First-principles data

Mo(CH3C(O)CC(CH3)O)(acac) adsorbed on Mo(110), acac: acetylacetonate by rev-vdW-DF2 -> longest Mo-O bond length within the adsorbate 2.12 Å, longest C-O bond length within the adsorbate 1.43 Å, Mo-C bond length within the adsorbate 2.32 Å
MoO(OH)Cl$_2$* on Si-terminated Mo$_5$Si$_3$(110) by rev-vdW-DF2 (remark: a bond is so stretched that an adsorbate may be little more than its pieces; some starts fell apart, so it may be short-lived) -> longest Mo-O bond length within the adsorbate 2.27 Å, O-H bond length within the adsorbate 0.98 Å